Within r²SCAN, Ti5B6 (space group #65) is found to have an unscreened plasma frequency ω_p from the r²SCAN functional of 3.95 eV, a 300 K resistivity of 8-nm-wide square nanowires calculated with the r²SCAN functional of 14.7 micro-ohm cm, a ρ_ph(77 K) from Ziman's formula with r2SCAN of 0.67 micro-ohm cm, a Drude momentum relaxation time at T = 300 K calculated with r²SCAN of 18.6 fs, a temperature coefficient of resistivity (TCR) due to electron-phonon scattering at 300 K of 0.482 % per K and a resistivity anisotropy ρ_max/ρ_min (r2SCAN) of 3.42. Within the bands' velocities (r²SCAN, with PBEsol's spin-orbit correction), Ca3PtIn3Ge2 (space group #189) is found to have an unscreened plasma frequency ω_p from the r²SCAN functional of 3.04 eV. Th2Ta3Si4 (space group #14) was studied in r²SCAN, where its unscreened plasma frequency ω_p from the r²SCAN functional equals 2.93 eV, its 300 K resistivity of 8-nm-wide square nanowires calculated with the r²SCAN functional equals 63.4 micro-ohm cm, its ρ_ph(77 K) from Ziman's formula with r2SCAN equals 6.52 micro-ohm cm, its Drude momentum relaxation time at T = 300 K calculated with r²SCAN equals 13.0 fs, its temperature coefficient of resistivity (TCR) due to electron-phonon scattering at 300 K equals 0.374 % per K and its resistivity anisotropy ρ_max/ρ_min (r2SCAN) equals 1.45. Within r²SCAN, CsCl-type ScAg is found to have an unscreened plasma frequency ω_p from the r²SCAN functional of 5.37 eV, a 300 K resistivity of 8-nm-wide square nanowires calculated with the r²SCAN functional of 27.2 micro-ohm cm, a ρ_ph(77 K) from Ziman's formula with r2SCAN of 4.23 micro-ohm cm, a Drude momentum relaxation time at T = 300 K calculated with r²SCAN of 8.3 fs, a temperature coefficient of resistivity (TCR) due to electron-phonon scattering at 300 K of 0.346 % per K and a resistivity anisotropy ρ_max/ρ_min (r2SCAN) of 1.00. La3B2N4 (space group #71) was studied in r²SCAN, where its unscreened plasma frequency ω_p from the r²SCAN functional equals 2.46 eV, its 300 K resistivity of 8-nm-wide square nanowires calculated with the r²SCAN functional equals 64.8 micro-ohm cm, its ρ_ph(77 K) from Ziman's formula with r2SCAN equals 3.51 micro-ohm cm, its Drude momentum relaxation time at T = 300 K calculated with r²SCAN equals 25.5 fs, its phonon-limited temperature coefficient of resistivity α (r2SCAN, 300 K) equals 0.432 % per K and its ratio of the largest to the smallest principal resistivity equals 3.26. Li3Ir2In3 (space group R3m) was studied in the bands' velocities (r²SCAN, with PBEsol's spin-orbit correction), where its unscreened plasma frequency ω_p from the r²SCAN functional equals 4.78 eV. ThNbSi3 (space group P63/mmc) was studied in r²SCAN, where its unscreened plasma frequency ω_p from the r²SCAN functional equals 3.21 eV, its 300 K resistivity of 8-nm-wide square nanowires calculated with the r²SCAN functional equals 29.4 micro-ohm cm, its ρ_ph(77 K) from Ziman's formula with r2SCAN equals 3.28 micro-ohm cm, its Drude momentum relaxation time at T = 300 K calculated with r²SCAN equals 17.1 fs, its phonon-limited temperature coefficient of resistivity α (r2SCAN, 300 K) equals 0.397 % per K and its resistivity anisotropy ρ_max/ρ_min (r2SCAN) equals 2.05. Hf3InC2 (space group P63/mmc) was studied in r²SCAN, where its unscreened plasma frequency ω_p from the r²SCAN functional equals 3.73 eV, its 300 K resistivity of 8-nm-wide square nanowires calculated with the r²SCAN functional equals 25.6 micro-ohm cm, its phonon contribution to the electrical resistivity at 77 K (Ziman formula) equals 2.58 micro-ohm cm, its Drude momentum relaxation time at T = 300 K calculated with r²SCAN equals 20.3 fs, its phonon-limited temperature coefficient of resistivity α (r2SCAN, 300 K) equals 0.397 % per K and its resistivity anisotropy ρ_max/ρ_min (r2SCAN) equals 5.36.